Computed values

KAuS₃ (C2/c) was studied in AM05, where its calculated band gap Eg equals 1.78 eV.
Within vdW-DF2, VCu2 (Cmcm) is found to have a calculated band gap Eg of 0.00 eV.
Within HSE06 hybrid DFT, WPt₈(0 0 1) (I4/mmm) (5.8 Å thin film) is found to have a calculated band gap Eg of 0.00 eV.
Within SG4, La₈N₂P₄BiSb (Amm2) is found to have a calculated band gap Eg of 0.00 eV.
Sc₂Pt₃Sn (P3̄m1) was studied in vdW-DF3-opt2, where its calculated band gap Eg equals 0.00 eV.
GdDyV2O8 (I-4m2) was studied in PBE0 (remark: doubtful), where its calculated band gap Eg equals 4.97 eV.
Within HISS, ordered Sc₀.₆Ga₀.₄N (Immm) is found to have a calculated band gap Eg of 2.63 eV.
Within DFT (PBEsol), NiAs-type niobium monosulfide(112̄0) (6.5 Å thin film) is found to have a calculated band gap Eg of 0.00 eV.
Within M08-SO, Li₄V₄Os₄SnPb₃ (P4̄3m) is found to have a calculated band gap Eg of 3.08 eV.
The (100) surface of Ag5Cu4 (Fmm2) (7.8 Å film) was studied in HSE12, where its calculated band gap Eg equals 0.00 eV.
Within optPBE-vdW, RuIrO₄(1 1 0) (I4₁md) (8.9 Å thin film) is found to have a calculated band gap Eg of 0.00 eV.
Within HSE06 hybrid DFT, Cs2K2Mg4Sb3As (I4mm) is found to have a calculated band gap Eg of 1.59 eV.